Calculated properties

crystal	symmetry	functional	result
V2MoB6	R-3m	GGA-PBEsol	bulk modulus B 308 GPa
PtAlCu2	I-4m2	revPBE	DOS within ~0.2 eV of E_F 0.329 states/eV per atom; ⟨v_F⟩ 7.921 10⁵ m/s